DFT results

HISS run on 4H-CSi, Al–Al complex (Al_Si–Al_Si), on the hexagonal site of Si and the hexagonal site of Si, net spin 1 μB at charge -1 and 0 μB at charge -2 (remark: the pair isn't bound at some charges; such values missed their lab check) finished: vertical emission energy for radiative electron capture at charge state -1 = 2.15 eV, vertical photoionization energy for electron emission from charge state -2 = 3.06 eV, vertical transition energy for radiative hole capture, initial charge state -2 = 0.62 eV, E_opt (vertical), hole photoionization to the valence band from charge -1 = 1.53 eV
HISS run on monoclinic HfO2 [P21/c], vacancy of O next to a vacancy of O, on the O site with 3 Hf neighbours at a mean 2.08 Å and the O site with 3 Hf neighbours at a mean 2.08 Å, net spin 1 μB at charge +3 and 0 μB at charge +2 (remark: the pair isn't bound at some charges; such values missed their lab check) finished: vertical emission energy for radiative electron capture at charge state +3 = 1.56 eV, vertical photoionization energy for electron emission from charge state +2 = 3.62 eV
HISS run on rutile TiO2 [P42/mnm], Cr on Ti's site, net spin 2 μB at charge 0 and 3 μB at charge -1 (remark: depends on the cell's size; the host also self-traps holes; such values missed their lab check) finished: vertical transition energy for radiative hole capture, initial charge state -1 = 0.07 eV, E_opt (vertical), hole photoionization to the valence band from charge 0 = 2.36 eV
DD-r²SCAN run on wurtzite OZn [P63mc], Ag–vacancy complex (Ag_Zn–v_O), net spin 1 μB at charge +2 and 0 μB at charge +1 (remark: such values missed their lab check) finished: vertical emission energy for radiative electron capture at charge state +2 = 1.72 eV, E_opt (vertical), hole photoionization to the valence band from charge +2 = 1.63 eV
DD-r²SCAN run on wurtzite GaN [P63mc], Mg on Ga's site next to a vacancy of Ga, net spin 2 μB at charge +2 and 1 μB at charge +1 (remark: the same atoms are lower as another defect; such values missed their lab check) finished: vertical emission energy for radiative electron capture at charge state +2 = 2.22 eV, vertical photoionization energy for electron emission from charge state +1 = 3.61 eV, vertical transition energy for radiative hole capture, initial charge state +1 = 0.08 eV, E_opt (vertical), hole photoionization to the valence band from charge +2 = 1.47 eV
HSE run on bixbyite In2O3 [Ia-3], As on O's site, net spin 1 μB at charge +2 and 0 μB at charge +1 (remark: it has rearranged away from the named sites; one charge is never the lowest (negative U); such energies were too low in their lab check) finished: vertical emission energy for radiative electron capture at charge state +2 = 0.29 eV, vertical photoionization energy for electron emission from charge state +1 = 1.85 eV
HISS run on beta-Ga2O3, Mo incorporated on the Ga sublattice (Mo_Ga), on the Ga site with 6 O neighbours at a mean 2.00 Å, net spin 1 μB at charge +2 and 2 μB at charge +1 (remark: such values missed their lab check) finished: vertical emission energy for radiative electron capture at charge state +2 = 1.87 eV, vertical photoionization energy for electron emission from charge state +1 = 4.10 eV
HSE run on zincblende InP, P-on-In antisite (P_In), net spin 0 μB at charge +2 and 1 μB at charge +1 (remark: such energies were too low in their lab check) finished: vertical emission energy for radiative electron capture at charge state +2 = 0.09 eV, vertical photoionization energy for electron emission from charge state +1 = 0.90 eV, vertical transition energy for radiative hole capture, initial charge state +1 = 0.45 eV, E_opt (vertical), hole photoionization to the valence band from charge +2 = 1.26 eV
DD-r²SCAN run on wurtzite AlN [P63mc], Si on Al's site next to a vacancy of N, net spin 1 μB at charge -1 and 0 μB at charge -2, in a metastable form at charge -1 (remark: one charge is never the lowest (negative U); such values missed their lab check) finished: vertical emission energy for radiative electron capture at charge state -1 = 0.51 eV, vertical photoionization energy for electron emission from charge state -2 = 2.69 eV, vertical transition energy for radiative hole capture, initial charge state -2 = 3.96 eV, E_opt (vertical), hole photoionization to the valence band from charge -1 = 6.14 eV
DD-r²SCAN run on ZB AsGa, As self-interstitial (As_i), net spin 1 μB at charge 0 and 0 μB at charge -1, in a metastable form at charge 0 (remark: such values missed their lab check) finished: vertical emission energy for radiative electron capture at charge state 0 = 0.11 eV, vertical photoionization energy for electron emission from charge state -1 = 0.71 eV, vertical transition energy for radiative hole capture, initial charge state -1 = 0.64 eV, E_opt (vertical), hole photoionization to the valence band from charge 0 = 1.24 eV
r²SCAN run on α-Al2O3, C incorporated on the Al sublattice (C_Al), net spin 1 μB at charge +2 and 0 μB at charge +1 (remark: such energies were too low in their lab check) finished: vertical emission energy for radiative electron capture at charge state +2 = 6.09 eV, E_opt (vertical), hole photoionization to the valence band from charge +2 = 1.06 eV
r²SCAN run on HfO4Zr [Pc], C–H complex (C_O–H_i), on the O site with 2 Hf + 1 Zr neighbours at a mean 2.11 Å, net spin 1 μB at charge 0 and 0 μB at charge -1, in a metastable form at charge -1 (remark: one charge is never the lowest (negative U); such energies were too low in their lab check) finished: vertical emission energy for radiative electron capture at charge state 0 = 1.31 eV, vertical photoionization energy for electron emission from charge state -1 = 3.41 eV
DD-r²SCAN run on cubic CaF2, O incorporated on the F sublattice (O_F), net spin 0 μB at charge +1 and 1 μB at charge 0 (remark: a lower electronic state was found; such values missed their lab check) finished: vertical emission energy for radiative electron capture at charge state +1 = 2.33 eV, E_opt (vertical), hole photoionization to the valence band from charge +1 = 10.44 eV
HSE run on Si-I, substitutional Au impurity adjacent to a vanadium interstitial, net spin 2 μB at charge +2 and 1 μB at charge +1 (remark: may be a broken-symmetry spin state; such energies were too low in their lab check) finished: vertical emission energy for radiative electron capture at charge state +2 = 0.96 eV, E_opt (vertical), hole photoionization to the valence band from charge +2 = 0.18 eV
HISS run on rhombohedral AlLaO3 [R-3c], missing O atom (v_O), net spin 0 μB at charge +2 and 1 μB at charge +1 (remark: such values missed their lab check) finished: vertical emission energy for radiative electron capture at charge state +2 = 0.68 eV, vertical photoionization energy for electron emission from charge state +1 = 3.28 eV, vertical transition energy for radiative hole capture, initial charge state +1 = 2.88 eV, E_opt (vertical), hole photoionization to the valence band from charge +2 = 5.48 eV
HISS run on hexagonal BN, C incorporated on the N sublattice (C_N), net spin 0 μB at charge +1 and 1 μB at charge 0 (remark: such values missed their lab check) finished: vertical emission energy for radiative electron capture at charge state +1 = 5.72 eV, E_opt (vertical), hole photoionization to the valence band from charge +1 = 0.53 eV
HISS run on MgO [Fm-3m], Au incorporated on the Mg sublattice (Au_Mg), net spin 1 μB at charge +2 and 2 μB at charge +1 (remark: the spin is unsure; a lower electronic state was found; such values missed their lab check) finished: vertical emission energy for radiative electron capture at charge state +2 = 4.22 eV, vertical photoionization energy for electron emission from charge state +1 = 7.55 eV, vertical transition energy for radiative hole capture, initial charge state +1 = 0.26 eV, E_opt (vertical), hole photoionization to the valence band from charge +2 = 3.59 eV
HSE run on hexagonal La2O3 [P-3m1], C on O's site, net spin 1 μB at charge +3 and 2 μB at charge +2, in a metastable form at charge +2 (remark: one charge is never the lowest (negative U); a lower electronic state was found; the host also self-traps holes; such energies were too low in their lab check) finished: vertical transition energy for radiative hole capture, initial charge state +2 = 2.91 eV, E_opt (vertical), hole photoionization to the valence band from charge +3 = 5.14 eV
DD-r²SCAN run on hafnon (HfO4Si), Mn incorporated on the Hf sublattice (Mn_Hf), net spin 3 μB at charge 0 and 4 μB at charge -1 (remark: such values missed their lab check) finished: vertical emission energy for radiative electron capture at charge state 0 = 5.46 eV, vertical photoionization energy for electron emission from charge state -1 = 8.11 eV, vertical transition energy for radiative hole capture, initial charge state -1 = 0.48 eV, E_opt (vertical), hole photoionization to the valence band from charge 0 = 3.12 eV
HISS run on carbon [Fd-3m], substitutional Mn dopant, net spin 1 μB at charge 0 and 0 μB at charge -1 (remark: such values missed their lab check) finished: vertical emission energy for radiative electron capture at charge state 0 = 2.57 eV, vertical photoionization energy for electron emission from charge state -1 = 2.63 eV, vertical transition energy for radiative hole capture, initial charge state -1 = 3.39 eV, E_opt (vertical), hole photoionization to the valence band from charge 0 = 3.45 eV
HSE run on α-quartz O2Si, C–P complex (C_O–P_Si), net spin 1 μB at charge +2 and 2 μB at charge +1, in a metastable form at charge +1 (remark: one charge is never the lowest (negative U); it has rearranged away from the named sites; a lower electronic state was found; the pair isn't bound at some charges; such energies were too low in their lab check) finished: vertical emission energy for radiative electron capture at charge state +2 = 1.46 eV, vertical photoionization energy for electron emission from charge state +1 = 6.39 eV, vertical transition energy for radiative hole capture, initial charge state +1 = 1.44 eV, E_opt (vertical), hole photoionization to the valence band from charge +2 = 6.37 eV
HISS run on monoclinic O2Zr, Ni incorporated on the Zr sublattice (Ni_Zr), net spin 2 μB at charge -2 and 1 μB at charge -3 (remark: the host also self-traps holes; such values missed their lab check) finished: vertical transition energy for radiative hole capture, initial charge state -3 = 4.29 eV
DD-r²SCAN run on beta-Si3N4 [P63/m], interstitial Ta, net spin 2 μB at charge +3 and 3 μB at charge +2 (remark: such values missed their lab check) finished: vertical emission energy for radiative electron capture at charge state +3 = 5.33 eV, vertical photoionization energy for electron emission from charge state +2 = 6.30 eV, vertical transition energy for radiative hole capture, initial charge state +2 = 0.65 eV, E_opt (vertical), hole photoionization to the valence band from charge +3 = 1.62 eV
r²SCAN run on zincblende SeZn, Se-on-Zn antisite (Se_Zn), net spin 0 μB at charge +2 and 1 μB at charge +1 (remark: a lower electronic state was found; one charge would lose its carrier to a band; such energies were too low in their lab check) finished: vertical emission energy for radiative electron capture at charge state +2 = 1.11 eV, E_opt (vertical), hole photoionization to the valence band from charge +2 = 0.77 eV
HSE run on tetragonal O3SrTi, Hg incorporated on the Ti sublattice (Hg_Ti), net spin 1 μB at charge -1 and 0 μB at charge -2 (remark: one charge is never the lowest (negative U); depends on the cell's size; may include a distortion of the host itself; such energies were too low in their lab check) finished: vertical emission energy for radiative electron capture at charge state -1 = 1.28 eV, vertical photoionization energy for electron emission from charge state -2 = 3.32 eV, E_opt (vertical), hole photoionization to the valence band from charge -1 = 2.07 eV